Simulation summary

| Compound | Symmetry | System | Theory | Remark | Result |
|---|---|---|---|---|---|
| rutile TiO₂ | P4₂/mnm | Ru_Ti center, charge +2, spin 1, about C2 symmetry, nucleus: O with 1 Ru at 1.93 Å and 2 Ti at 1.98 to 2.03 Å, 1.93 Å from the atom with the most spin, mean of 2 alike | HSE06 | - | isotropic ¹⁷O hyperfine constant A_iso -5.76 MHz; ¹⁷O anisotropic HFCC A_aniso (A∥ = A_iso + 2A_aniso) -7.28 MHz; ¹⁷O NQCC -3.98 MHz; η_EFG 0.58; local spin population from Voronoi analysis 0.150 electrons; atomic s spin population ρs (PAW sphere) 0.002 electrons |
| amorphous SrTiO3 | - | reaction Ti-O + H2 → Ti-H + H-O of one molecule with one Ti-O bond, at one 1.79 Å bond picked for a low transition state, with the attacked Ti bonded to 5 O, and the leaving O to 1 Ti and 3 Sr at angles of 108°, 119° and 131° to the bond | rev-vdW-DF2 on r2SCAN+rVV10 geometries | not checked against measurements; a learned potential made the glass; other bonds change too; the search is unsure in glasses with a metal | initial-state energy (molecule next to the bond) referenced to the free gas and the bare glass 0.39 eV |
| interstitial H in non-crystalline In-W oxide of metal ratio In:W = 5:1 | - | 165-atom cell, configuration 1 | r2SCAN + transition-state theory | a learned potential made the glass; the activation energy is too high, to judge by measurements on In-Ga-Zn oxides | base-10 logarithm of the defect diffusivity in cm²/s at 100 °C in the +1 charge state -19.2; base-10 logarithm of the defect diffusivity in cm²/s at 200 °C in the +1 charge state -15.3; base-10 logarithm of the defect diffusivity in cm²/s at 300 °C in the +1 charge state -12.8; base-10 logarithm of the defect diffusivity in cm²/s at 400 °C in the +1 charge state -11.1 |
| diamond-cubic Ge | Fd-3m | Si_Ge–N_Ge, at the measured lattice, charge 0, spin 1/2, about Cs symmetry, nucleus: Ge with 4 Ge at 2.45 Å, 4.0 Å from the atom with the most spin | HSE06 | the isotropic part lacks core polarization | isotropic component of the germanium-73 hyperfine tensor -15.9 MHz; ⁷³Ge dipolar hyperfine constant T (A∥ = a_iso + 2T) -2.06 MHz |
| hydroxylated hexagonal La₂O₃(0001) with 10.0 × 10¹⁴ OH per cm² | - | band of the bend of OH bonded to three La (the 3rd highest in wavenumber of 3 such; 2 modes per cell) at the reacting site after the step O-HfCl3* + H2O → O-HfCl2(OH)* + HCl (earlier: HfCl4 binds at O-H and loses Cl as HCl), slab model with a cell area of 1.2 nm² | r2SCAN+rVV10 | such values missed their lab check in r2SCAN+rVV10; one of several forms of this termination; the product may have lower forms; less sure, as it couples to atoms that were held | intensity-weighted average harmonic wavenumber 581 cm⁻¹; harmonic band position after H → D exchange 430 cm⁻¹ |
| Sb on Ta's site in amorphous TaC | - | mean over sites | r2SCAN | not checked against measurements; a learned potential made the glass; other atoms move most in some hops; sites were chosen for an easy hop of the host's atom | energy barrier for hopping into an adjacent Ta vacancy 0.83 eV; Q − Q_self for the vacancy hop, with Ta as the self-diffusing atom (barrier difference less binding) -1.32 eV |
| monoclinic HfO₂ | P2₁/c | Zr_Hf–Zr_Hf, charge -1, spin 1/2, about C1 symmetry, nucleus: Hf with 7 O at 2.04 to 2.26 Å, 3.56 Å from the atom with the most spin | DD-PBE0 on HSE06 geometries | - | local spin population from Voronoi analysis 0.010 electrons |
| bare RuO2(110) | - | ordered monolayer of the phosphonic acid C6H7O3P (R-PO(OH)2 → RPO3H* + H*, R = phenyl, H* on a surface anion), 2.55 molecules per nm², 1 per cell | rev-vdW-DF2 | this kind of calculation missed its lab check; r2SCAN+rVV10's magnetism here may be an artefact; without spin, though the layer may be magnetic | film thickness from the topmost atom of the uncoated substrate to the topmost atom of the monolayer, ignoring hydrogen 5.3 Å |
| HCOOH* dissociation to CHOH* + O* on CO/Ru(10-15) with 8.9 CO species/nm² | - | periodic surface cell of 1.35 square nanometres | harmonic transition-state theory on optB88-vdW//rev-vdW-DF2 | the same calculation in rev-vdW-DF2 missed its lab check on clean surfaces' barriers; the barrier may be too high, as the path starts above the reactants' lowest state; the layer rearranges into a higher form than its reference, and a lower one may exist; the search may have missed a lower arrangement of the layer | log10 of the reactive sticking coefficient at 300 °C, neglecting site blocking by the layer -9.8 |
| monoclinic ZrO2 | P21/c | Ir on Zr's site, charge 0, spin 1/2, about C1 symmetry, nucleus: O with 3 Zr at 2.08 to 2.15 Å, 2.77 Å from the atom with the most spin | HSE06 | - | isotropic ¹⁷O hyperfine constant A_iso -16.5 MHz; ¹⁷O anisotropic HFCC A_aniso (A∥ = A_iso + 2A_aniso) -6.23 MHz; ¹⁷O NQCC 1.45 MHz; η_EFG 0.43; local spin population from Voronoi analysis 0.040 electrons; atomic s spin population ρs (PAW sphere) 0.002 electrons |
| Si–O bond cleavage in Si(OH)₃-OSiH₃ (a cluster model of SiO₂) by HF₂⁻ in aqueous solution | - | plus 6 explicit H2O, etchant conc. 1 M, proceeding associatively | PBE0-D3(BJ)/SMD//B3LYP-D4 | this method missed its lab check | free energy of activation ΔG_act (25 °C, max. rise from reactants or any prior minimum) 54.6 kJ mol⁻¹; log10 of the reaction rate per bond in 1/s from the Eyring equation at 25 °C with 1 M etchant 3.2 |
| amorphous In-Zn oxide (In:Zn = 1:2) | - | O atom (bonded to 2 In and 2 Zn at 1.89 to 2.33 Å), defect-free, quenched sample 7 | LAK on r2SCAN geometries | such values missed their lab check; a learned potential made the glass | ¹⁷O quadrupolar coupling constant C_Q 1.89 MHz |
| MgZn₃Se₄ | P-43m | O_Se center, chemically ordered alloy | DD-RSH-CAM | - | stable dopant charge state q (the only one) 0.00 e |
| In-Zn-O in the amorphous phase (In:Zn at. ratio 2:1) | - | O atom (of a hydroxyl; neighbours Zn at 1.98 Å (which has 5 O), Zn at 2.19 Å (5 O), In at 2.28 Å (4 O); H at 0.976 Å; 0.98 Å from the defect) at interstitial H (charge -1; as a hydroxyl; nearest metals Zn at 2.5 Å, Zn at 2.7 Å, In at 2.7 Å, In at 3.0 Å and In at 3.0 Å) | r2SCAN | such values missed their lab check; a learned potential made the glass; the structure isn't a minimum in HSE06; it may ionize in a larger cell; metals trap two of the electrons, and in HSE06 such forms are almost never as stable as charge +1; includes a lasting rearrangement of the glass | ¹⁷O quadrupolar coupling constant C_Q -5.71 MHz; quadrupolar asymmetry 0.23 |
| 2H-MoSe2 (P63/mmc) with Cl on 2.08% of the Se sites (6.7×10²⁰ cm⁻³) | - | bulk layered crystal, periodic array of neutral dopants, at the undoped r2SCAN+rVV10 lattice, site symmetry 3m, no spin-orbit coupling | LAK on r2SCAN+rVV10 geometries | not checked against measurements; another form is close in energy, and other methods may prefer it; its carriers are neither clearly free nor bound | magnetic moment per impurity atom 0.94 μB; magnetisation projected onto the Cl atom 0.03 μB; magnetic moment on the nearest neighbors of Cl 0.98 μB |
| α-quartz SiO₂ | P3₂21 | Zr_Si–As_Si, charge 0, spin 1/2, about C1 symmetry, nucleus: Zr with 5 O at 1.92 to 2.84 Å, part of the defect, 3.25 Å from the atom with the most spin | DD-PBE0 on HSE06 geometries | this charge is never the stable one | ⁹¹Zr quadrupole coupling constant CQ 44.3 MHz; local spin population from Voronoi analysis 0.000 electrons |
| AlN(10-10) with coadsorbed OH and H, one on each first-layer Al and N atom, respectively | - | Zr atom (bonded to 4 Cl, and to 2 O of the surface) of intact adsorbed ZrCl4, adsorbate coverage of 1.08 per nm² | PBEsol ΔSCF on r2SCAN+rVV10 geometries | not checked against measurements; the surface is metastable, as it has a lower form; less sure for a transition metal in a compound | Zr 3d5/2 binding energy shift relative to Zr bonded to 4 Cl in gas-phase ZrCl₄ -2.26 eV |
| zinc-blende AlAs | - | Va_Al–O_As, most stable configuration of each charge state | HSE06 | not checked against measurements | change in charged-state formation energy at EF = VBM, q = -2, hydrostatic ΔV/V = -1.5% -255 meV; change in charged-state formation energy at EF = VBM, q = -2, hydrostatic ΔV/V = +1.5% 232 meV; formation energy relative to the unstrained crystal at -2% biaxial strain in the (001) plane, most stable orientation, defect charge -2, Fermi energy at the valence band edge -546 meV; formation energy relative to the unstrained crystal at +2% biaxial strain in the (001) plane, most stable orientation, defect charge -2, Fermi energy at the valence band edge 37 meV; E_form(ε = -1%) − E_form(ε = 0), uniaxial σ ∥ [110], q = -2, EF = EV, lowest-energy orientation -242 meV; E_form(ε = +1%) − E_form(ε = 0), uniaxial σ ∥ [110], q = -2, EF = EV, lowest-energy orientation -16 meV |
| HfZrO₄ | Pc | N_O–Ga_Hf, polar orthorhombic phase, Hf and Zr in alternate (001) planes, charge +3, at a 3-fold site of O, C1 symmetry, local vibrational mode: the highest of 2 found about its light atoms | HSE06 at r2SCAN's lattice | its lab check passed, but had no case like this; further local modes may be missing | mode frequency (harmonic) 1323 cm⁻¹ |
| CN* → C* + N* on Co/Si-terminated CoSi₂(110) | - | - | RPBE//rev-vdW-DF2 | not checked against measurements | reaction energy with each species adsorbed separately 0.41 eV |
| zinc-blende InP | F-43m | P on In's site next to P on In's site, charge +2, atom: P with 4 P at 2.23 to 2.26 Å, part of the defect | PBEsol ΔSCF on r2SCAN geometries | such values missed their lab check, which had only other elements; one k-point can split like atoms by about 0.3 eV | ΔEB(P 2p) relative to the perfect crystal 2.76 eV |
| alpha-Al₂O₃ | R-3c | Hᵢ–Si_Al, total spin moment of 0 μB in the 0 charge state and 1 μB in the -1 charge state | DD-r2SCAN | - | (0/-) thermodynamic transition level above the valence band edge 7.48 eV; (0/-) thermodynamic transition level below the conduction band edge 2.67 eV |
| MgZnSe₂ | P-4m2 | Fᵢ center, ordered alloy, under the most favorable growth conditions for the defect, Δμ_F = -4.38 eV relative to the elemental phase | r2SCAN+rVV10 with HSE06 band edges | a lower state may be missing; not checked against measurements | defect formation energy at the valence band maximum (q = +1) 1.30 eV; defect formation energy at the valence band maximum (q = -1) 2.66 eV; formation energy with the Fermi level at midgap 1.19 eV |
| outward diffusion of F at the Ni-terminated δ-Ni2Si(100) surface | - | axes b < a < c, the most weakly bound atom of an adsorbed layer of 5.7 F atoms/nm² (3 per cell), with the others left on the surface, from its most stable site up to 2.15 Å deep to that on the surface | r2SCAN+rVV10 on rescaled rev-vdW-DF2 geometries | not checked against measurements; the saddle leads to a state with another adatom moved; not the effective barrier, as the route passes a lower minimum that would trap the atom | saddle-point energy relative to the initial site, ZPE not included 0.24 eV |
| cation-anion co-doped bulk AlN in the graphite-like hexagonal phase (sheets held planar, Ti replacing 2.08% of cations and C replacing 2.08% of anions) | - | zero external stress, random alloy modelled by one Al₄₇TiCN₄₇ SQS | r2SCAN+rVV10 | - | volume/cation 19.50 Å3; c/a 1.258 |
| the reaction H2O* → OH* + H* on Si-terminated NiSi2(111) precovered with 15.6 Si per nm² | - | 1.15 nm² cell | optB88-vdW//rev-vdW-DF2 | the same calculation in rev-vdW-DF2 missed its lab check on clean surfaces' barriers; the surface itself rearranges; it binds differently on the clean surface | difference in gas-referenced transition-state energy between the covered and clean surfaces (covered − clean) -0.18 eV |
| Ti diffusion along the Σ17 (530)[001] symmetric tilt grain boundary in bcc Mo | - | - | r2SCAN | this method missed its lab check | activation energy Q for diffusion parallel to [001], incl. any defect formation 2.72 eV; activation energy Q for diffusion parallel to [3-50], incl. any defect formation 3.06 eV |
| fluorite CaF₂ | - | Y_Ca–O_F, charge 0, atom: O with 1 Y at 2.09 Å and 3 Ca at 2.30 Å, part of the defect | r2SCAN ΔSCF | such values missed their lab check | ΔEB(O 1s) relative to O_F (q = -1) 1.32 eV; initial-state term of ΔEB(O 1s) (reference: O on the F site, defect charge -1) 1.31 eV; final-state contribution to the O 1s core-level shift relative to O on the F site in charge state -1 0.01 eV |
| NH₃-assisted hydrolysis of the Si–O bond in the SiO₂ cluster model Si(OSiH₃)₃-OH in aqueous solution | - | plus 3 explicit H2O, etchant conc. 1 M, proceeding associatively | LC-ωPBE-D3(BJ)/SMD//B3LYP-D4 | this method missed its lab check; a structure keeps a stray imaginary mode | relative free energy ΔG of the adduct INT3 at 25 °C with the separated reactants as reference 47.8 kJ mol⁻¹ |
| SiBrI(ads) → SiI(ads) + Br(ads) on HfSi(210) (Si termination, b < c < a setting) | - | - | optB88-vdW//rev-vdW-DF2 | not checked against measurements | reaction energy with each species adsorbed separately -0.24 eV |
| amorphous indium gallium zinc oxide with an atomic ratio of In:Ga:Zn = 1:1:4 | - | O atom (neighbours Zn at 1.99 Å (which has 4 O), Zn at 2.07 Å (3 O), In at 2.11 Å (5 O), In at 2.22 Å (6 O); 3.22 Å from the defect) at an O vacancy (charge 0; the missing O was bonded to 4 Zn; nearest metals Zn at 1.6 Å, Zn at 1.7 Å, Zn at 1.8 Å, Zn at 1.8 Å and Ga at 3.5 Å) | LAK with a full core hole on r2SCAN geometries | such values missed their lab check; a learned potential made the glass | O K-edge absorption onset shift relative to the same atom without the defect -0.12 eV; O K-edge XAS centroid shift vs. the same atom in the defect-free structure 0.15 eV |
| reaction Ir(C2H4)2(Cp)* → Ir(C2H4)(Cp)* + C2H4* on Ir(100) | - | - | rev-vdW-DF2 | - | transition-state Ir–C bond length for the bond being broken 4.07 Å; imaginary frequency of the transition state (magnitude, rigid slab) 100 cm⁻¹; net adsorbate charge at the transition state from Bader analysis 0.03 e; E_ZPE(TS) − E_ZPE(IS) -0.09 eV |